DFT results

Crystal & System & Method & Remark & Result \\
\hline
amorphous InZnO_x (In/Zn = 5/1) & In atom (bonded to 5 O; to 6 O without the defect; 2.45 Å from the defect) at an O vacancy (charge 0; the missing O was bonded to 3 In; nearest metals In at 1.8 Å, In at 1.9 Å, In at 2.4 Å, Zn at 3.0 Å and In at 3.8 Å) & DFT-r2SCAN & such values missed their lab check, which had only other elements; a learned potential made the glass; the sign means little, as η is near 1 & C_Q(¹¹⁵In) -244 MHz; quadrupolar asymmetry parameter η_Q 0.94 \\
non-crystalline In–Ga–Zn oxide with [In]:[Ga]:[Zn] = 3:1:1 & In atom (bonded to 5 O and 1 H; to 6 O without the defect; 1.99 Å from the defect) at an O vacancy holding two H (charge +2; as one H on metal and a hydroxyl; the missing O was bonded to 3 In and 1 Zn; nearest metals In at 2.1 Å, In at 2.2 Å, Zn at 2.7 Å, In at 2.7 Å and Zn at 2.9 Å) & DFT-r2SCAN & such values missed their lab check, which had only other elements; a learned potential made the glass & C_Q(¹¹⁵In) -135 MHz; quadrupolar asymmetry parameter η_Q 0.35 \\
amorphous InGaO_x (In/Ga = 1/2) & In atom (bonded to 6 O; 3.82 Å from the defect) at an O vacancy (charge 0; the missing O was bonded to 1 In and 2 Ga; nearest metals In at 1.7 Å, Ga at 1.8 Å, Ga at 2.8 Å, Ga at 3.1 Å and In at 3.3 Å) & DFT-r2SCAN & such values missed their lab check, which had only other elements; a learned potential made the glass; includes a lasting rearrangement of the glass & C_Q(¹¹⁵In) -301 MHz; quadrupolar asymmetry parameter η_Q 0.58 \\
non-crystalline In–Ga–Zn oxide with [In]:[Ga]:[Zn] = 1:4:1 & In atom (bonded to 5 O at 2.12 to 2.18 Å), sample 5, generated by quenching, no defect introduced & HSE06 on r2SCAN geometries & such values missed their lab check, which had only other elements; a learned potential made the glass & C_Q(¹¹⁵In) -198 MHz \\